DFT results

[r²SCAN+rVV10] free-standing (001) slab of polar orthorhombic (Pca21) HfO2 with 6 cation layers, [001] polar axis, 1×2 in-plane cell, 3 OH⁻ per 52 Å² cell bound to the positive side, each balanced by one H⁺ bound to the negative side (remark: not checked against measurements): ⟨q_Bader⟩ of cations in cation layer 1 (numbered from the surface that P points to) = 2.63 e, ⟨q_Bader⟩ of cations in cation layer 2 (numbered from the surface that P points to) = 2.66 e, ⟨q_Bader⟩ of cations in cation layer 3 (numbered from the surface that P points to) = 2.66 e, ⟨q_Bader⟩ of cations in cation layer 4 (numbered from the surface that P points to) = 2.66 e, ⟨q_Bader⟩ of cations in cation layer 5 (numbered from the surface that P points to) = 2.65 e, ⟨q_Bader⟩ of cations in cation layer 6 (numbered from the surface that P points to) = 2.63 e
[r²SCAN+rVV10] a free-standing (101) film of 8 cation layers cut from polar orthorhombic (Pca21) ZrO2, polar axis c, with 1 H2O taken up on each face and 1 × (H⁺ taken off on the positive face and H⁺ added on the negative face) per 37 Å² cell (remark: not checked against measurements): ⟨q_Bader⟩ of cations in cation layer 1 (numbered from the surface that P points to) = 2.62 e, ⟨q_Bader⟩ of cations in cation layer 2 (numbered from the surface that P points to) = 2.66 e, ⟨q_Bader⟩ of cations in cation layer 3 (numbered from the surface that P points to) = 2.68 e, ⟨q_Bader⟩ of cations in cation layer 4 (numbered from the surface that P points to) = 2.68 e, ⟨q_Bader⟩ of cations in cation layer 5 (numbered from the surface that P points to) = 2.68 e, ⟨q_Bader⟩ of cations in cation layer 6 (numbered from the surface that P points to) = 2.68 e
[r²SCAN+rVV10] free-standing (101) slab of tetragonal (P42/nmc) Hf0.5Zr0.5O2 with 5 cation layers, indices for lattice parameters 3.6, 3.6 and 5.2 Å, cation planes alternately Hf and Zr, ε_biaxial = +1.5%, pristine surfaces (remark: not checked against measurements; it may have no barrier to the lower form; only metastable): ⟨q_Bader⟩ of cations in cation layer 1 (numbered from the surface that P points to) = 2.65 e, ⟨q_Bader⟩ of cations in cation layer 2 (numbered from the surface that P points to) = 2.68 e, ⟨q_Bader⟩ of cations in cation layer 3 (numbered from the surface that P points to) = 2.68 e, ⟨q_Bader⟩ of cations in cation layer 4 (numbered from the surface that P points to) = 2.68 e, ⟨q_Bader⟩ of cations in cation layer 5 (numbered from the surface that P points to) = 2.64 e